DFT results

Nb3AsTe3 (P63/m); r²SCAN; mean linear thermal expansion (1000 K): 11.5 ppm/K
vaesite (NiS2); r²SCAN; mean linear thermal expansion (1000 K): 12.5 ppm/K; mean linear thermal expansion (1300 K): 12.6 ppm/K
Zr3Zn3N (Fd-3m); r²SCAN; mean linear thermal expansion (100 K): 6.6 ppm/K; mean linear thermal expansion (200 K): 9.4 ppm/K; mean linear thermal expansion (300 K): 10.4 ppm/K; mean linear thermal expansion (400 K): 10.9 ppm/K; mean linear thermal expansion (500 K): 11.2 ppm/K; mean linear thermal expansion (700 K): 11.5 ppm/K
VO (Pmmn); r²SCAN+U; mean linear thermal expansion (100 K): 2.2 ppm/K; mean linear thermal expansion (200 K): 6.3 ppm/K; mean linear thermal expansion (300 K): 8.4 ppm/K; mean linear thermal expansion (400 K): 9.4 ppm/K; mean linear thermal expansion (500 K): 10.0 ppm/K; mean linear thermal expansion (700 K): 10.5 ppm/K
YAl7N8 (Cm); r²SCAN; mean linear thermal expansion (200 K): 1.9 ppm/K; mean linear thermal expansion (300 K): 3.4 ppm/K; mean linear thermal expansion (400 K): 4.4 ppm/K; mean linear thermal expansion (500 K): 5.0 ppm/K; mean linear thermal expansion (700 K): 5.6 ppm/K; mean linear thermal expansion (1000 K): 5.9 ppm/K
orthorhombic SiSe2 (Ibam); r²SCAN+rVV10; mean linear thermal expansion (100 K): 28.0 ppm/K; mean linear thermal expansion (200 K): 29.0 ppm/K; mean linear thermal expansion (300 K): 30.0 ppm/K
TaW3 (Immm); r²SCAN; mean linear thermal expansion (1000 K): 4.8 ppm/K; mean linear thermal expansion (1300 K): 4.8 ppm/K
Sr6ZrO8 (Fm-3m); r²SCAN; mean linear thermal expansion (1000 K): 12.2 ppm/K; mean linear thermal expansion (1300 K): 12.2 ppm/K